Q: What does HISS + one-dimensional multiphonon theory with HSE06 coupling give for substitutional zinc neighboring carbon in an interstitial position in diamond cubic silicon (overall spin moment 1 μB when the defect charge is +1, 0 μB when it is 0) (remark: it has rearranged away from the named sites; the same atoms are lower as another defect; such values missed their lab check badly, and real capture can be far faster)?
A: The direct multiphonon capture cross-section at 300 K (hole capture at charge 0) is 3.9e-18 cm².

Q: What does DD-r²SCAN + one-dimensional multiphonon theory with HSE06 coupling give for a sulfur monovacancy in zinc-blende ZnS (space group F-43m) (overall spin moment 0 μB when the defect charge is 0, 1 μB when it is -1) (remark: from an extrapolated curve; other routes probably dominate; such values missed their lab check badly, and real capture can be far faster)?
A: The direct multiphonon capture cross-section at 300 K (electron capture at charge 0) is 1.3e-17 cm².

Q: What does HSE06 + one-dimensional multiphonon theory give for an aluminum dopant on a tin site in rutile tin dioxide (overall spin moment 1 μB when the defect charge is 0, 0 μB when it is -1) (remark: the carrier changes its orbital on the way; other routes probably dominate; such values missed their lab check badly, and real capture can be far faster)?
A: The direct multiphonon capture cross-section at 300 K (electron capture at charge 0) is 3.2e-21 cm², the direct multiphonon capture cross-section at 150 K (electron capture at charge 0) is 1.3e-21 cm², the direct multiphonon capture cross-section at 450 K (electron capture at charge 0) is 6.4e-21 cm², the direct multiphonon capture coefficient at 300 K (electron capture at charge 0) is 7.9e-14 cm³/s and the activation energy of the capture cross-section near 300 K (electron capture at charge 0) is 0.04 eV.

Task: estimate the HISS + one-dimensional multiphonon theory with HSE06 coupling result for an aluminum dopant on a hafnium site neighboring an oxygen monovacancy in monoclinic hafnium oxide (space group P21/c) (at the O site with 4 Hf neighbors (average distance 2.20 Å), spin moment 1 μB in the 0 charge state and 0 μB in the -1 charge state, with the 0 charge state in a metastable structure) (remark: such values missed their lab check badly, and real capture can be far faster).
Answer: direct multiphonon capture cross-section at 300 K (electron capture at charge 0) 6.4e-17 cm²